When an O atom (in C4H12O4Ti; bonded to C and Ti; O-C 1.40 Å, O-Ti 1.77 Å) of reacted Ti(OMe)4 (turned into C4H12ClO4Ti (with Cl from the slab, on Si)) on Cl/Si(100)-(2×1) (1 ML, one Cl per dimer atom) (adsorption density 0.85 nm⁻²) is calculated with PBEsol ΔSCF on r2SCAN+rVV10 geometries (remark: its lab check passed, but had no case like this; other products may be lower), the BE(O 1s) relative to E_vac of the surface prior to adsorption (single-line experimental calibration) is 537.15 eV. We ran rev-vdW-DF2 on an ordered monolayer of the thiol C11H25NS (R-SH → RS* + ½ H2, R = 11-aminoundecyl) on pristine Ag(111) (5.56 × 10¹⁴ molecules/cm², 2 per cell) (remark: not checked against measurements; without the metal adatoms that real thiolates bind) and found that its per-molecule reaction energy ΔEr (from the uncoated surface and gaseous reactant, ΔEr < 0 favorable) is -1.64 eV and its SAM formation energy per area vs the unfunctionalized surface and gas-phase precursor (favorable when negative) is -9.1 eV/nm². We ran r2SCAN meta-GGA on Cl at an interstitial site (Cl_i) in wurtzite AlN (remark: this charge state isn't settled) and found that its shortest Cl–N bond length, q = +2 is 1.63 angstrom. We ran r2SCAN meta-GGA on F at the Σ9 symmetric tilt GB in fcc Ir with boundary plane (221) and tilt axis [1-10] (solute concentration per unit boundary area: 1.13 nm⁻²) (remark: this method missed its lab check) and found that its energy change on moving the solute from its most stable bulk Ir site to the most stable segregation site (negative if bound) is -1.78 eV. We ran HSE06 hybrid DFT on an Ir atom occupying a Ti lattice site (IrTi) in rutile (TiO2) (charge +1, spin 1, about D2h symmetry, nucleus: O with 3 Ti at 1.94 to 1.98 Å, 3.56 Å from the atom with the most spin, mean of 4 alike) and found that its smallest-magnitude principal value of the ¹⁷O hyperfine tensor is -0.06 MHz, its ¹⁷O principal hyperfine coupling constant (middle by magnitude) is -0.77 MHz, its ¹⁷O principal hyperfine coupling constant (largest in magnitude) is -1.51 MHz and its core-polarisation term of the isotropic ¹⁷O HFCC is 0.46 MHz. We ran DD-PBE0 on HSE06 geometries on Sn on Ga's site next to interstitial F in wurtzite GaN (P63mc) (charge +1, spin 1/2, about C1 symmetry, nucleus: Ga with 4 N at 1.95 to 1.96 Å, 2.68 Å from the atom with the most spin) and found that its ⁶⁹Ga quadrupole coupling constant is -2.81 MHz and its atomic spin population (Voronoi partitioning) is -0.001 electrons. When a short-circuited capacitor of tetragonal P4mm PbTiO3 (001) between a SrO-terminated SrRuO3(001) bottom electrode and a SrO-terminated SrVO3(001) top electrode (17 cation planes thick, ending in TiO2, cubic perovskite SrRuO3 and cubic perovskite SrVO3 strained to fit the film, abrupt single-domain model, polarized away from the top interface, reached by spontaneous reversal from the opposite polarity) is calculated with r2SCAN+rVV10 (remark: the same calculation in HSE06 missed its lab check; carriers spilled into the film in r2SCAN+rVV10, so barriers and fields reflect a pinned band edge, not the interface), the EC − EF at the interface that the polarisation points away from is 1.01 eV, the conduction-band offset from the electrode Fermi level (P toward the interface) is -0.25 eV, the φBp at the interface where P points from the electrode into the film is 0.95 eV and the hole injection barrier at the electrode to which the polarization points is 2.21 eV. When Cl on O's site in amorphous In-Zn oxide (In:Zn = 1:5) (mean over sites) is calculated with DD-PBE0 (remark: a learned potential made the glass; not checked against measurements; the sites that gave a value needn't be typical), the reaction energy ΔE for V_O (charge 0) + ½Cl2 → filled site (charge +1) with EF at the conduction band minimum (negative if favourable) is -1.98 eV and the reaction energy ΔE for V_O (charge +2) + ½Cl2 → filled site (charge +1) with EF at the conduction band minimum (negative if favourable) is -2.39 eV.